DFT results

Crystal; Space group; System; Functional; Remark; Result
ZrCuSn; P-6m2, #187; -; r²SCAN; -; "crystal density 8.045 g/cc; mean NN distance 2.702 Å; unit-cell parameter a 4.415 Å; c 6.689 Å; mean distance d_avg of the 3 nearest atoms from the Sn site 2.582 Å"
Sc2NiP; Amm2, #38; -; PET-OMat-S (machine-learned potential); -; "GH 61.11 GPa; VRH Young's modulus 154.1 GPa; Poisson's ratio νH in the Hill approximation 0.261; longitudinal wave velocity of the polycrystalline aggregate 6.529 km/s; polycrystalline shear wave velocity 3.712 km/s; Debye temperature from elastic constants 479.6 K"
GeVTe3; R-3; -; r²SCAN+rVV10; -; cell volume per atom 28 Å³/atom
LaScNiCu; Amm2, #38; -; LDA; -; formation energy -0.2 eV/atom
Rb3K3Hg3Te2Se; Imm2, #44; 1 GPa; r²SCAN; without LO-TO splitting; highest optical phonon frequency at Γ 122 1/cm
SnBeSe2; P63mc, #186; -; r²SCAN; -; computed minimum direct band gap 1.612 eV
Ba3Ti2S6; I4/mmm; +1% biaxial strain in the (001) plane, other dimensions held; rev-vdW-DF2; -; "average DOS within approximately ±0.4 eV of the Fermi level 0.651 states/eV per atom; spin polarization P close to the Fermi level 15.10 %; maximum local spin moment 0.188 μB"
RuRhZnSn; F-43m, #216; -; MACE-MPA-0 (machine-learned potential); -; cell volume per atom 15 Å³/atom
silicon(IV) fluoride; I-43m, #217; 2 GPa; LDA; without LO-TO splitting; highest optical phonon frequency at Γ 973 1/cm
HfZr2C2; C2/m, #12; -; vdW-DF3-opt1; -; cell volume per atom 15 Å³/atom
Ca2AuO2Br; R-3m, #166; -; vdW-DF3-opt2; -; "GH 22.32 GPa; VRH Young's modulus 59.84 GPa; c11 99.43 GPa; c12 49.97 GPa; c13 37.76 GPa"
InGa5AlP7; R3m; -; HSE06; -; "computed minimum direct band gap 2.076 eV; orientationally averaged effective hole mass (harmonic average) 0.354 m₀"
AlNiCu2; Pmm2; -; BLYP; -; cell volume per atom 13 Å³/atom
YCuZn4; R3m, #160; -; SG4; without LO-TO splitting; highest optical phonon frequency at Γ 264 1/cm
InAl3P3Bi; P3m1, #156; 4.5 GPa; HSEsol; without LO-TO splitting; highest optical phonon frequency at Γ 480 1/cm
calcium titanium trioxide; Imma, #74; -; PBEsol; without LO-TO splitting; highest optical phonon frequency at Γ 816 1/cm